Computed values

[HSE06 on r2SCAN geometries] amorphous In-Ga-Zn oxide (In:Ga:Zn = 2:3:1), H atom (neighbours Zn at 1.69 Å (which has 4 O), In at 1.91 Å (4 O); nearest O at 2.51 and 2.69 Å) at an O vacancy holding one H (charge -1; as H on metal; the missing O was bonded to 1 In, 1 Ga and 1 Zn; nearest metals In at 1.8 Å, Zn at 2.1 Å, Ga at 2.3 Å, In at 3.2 Å and In at 3.3 Å) (remark: such values missed their lab check, which had only other elements; a learned potential made the glass; it may ionize in a larger cell; metals trap two of the electrons, and in HSE06 such forms are almost never as stable as charge +1; includes a lasting rearrangement of the glass): quadrupole coupling C_Q of ²H = 0.062 MHz, field-gradient asymmetry η = 0.26
[HSE06 on r2SCAN geometries] a-InZnO (In:Zn = 5:1), H atom (neighbours Zn at 1.70 Å (which has 3 O), In at 1.90 Å (5 O), In at 2.26 Å (5 O); nearest O at 2.35 and 2.39 Å) at interstitial H (charge -1; as H on metal; nearest metals Zn at 1.7 Å, In at 1.9 Å, In at 2.3 Å, In at 3.1 Å and In at 3.4 Å) (remark: such values missed their lab check, which had only other elements; a learned potential made the glass; usually not the lowest form at this charge): quadrupole coupling C_Q of ²H = -0.047 MHz, field-gradient asymmetry η = 0.85
[HSE06 on r2SCAN geometries] a-InGaZnO (In:Ga:Zn = 10:1:1), H atom (neighbours Ga at 1.64 Å (which has 3 O), In at 2.30 Å (5 O); nearest O at 2.83 and 2.85 Å) at an O vacancy holding one H (charge +1; as H on metal; the missing O was bonded to 3 In and 1 Ga; nearest metals Ga at 1.9 Å, In at 2.3 Å, In at 2.5 Å, In at 2.8 Å and In at 3.5 Å) (remark: such values missed their lab check, which had only other elements; a learned potential made the glass): quadrupole coupling C_Q of ²H = 0.059 MHz, field-gradient asymmetry η = 0.17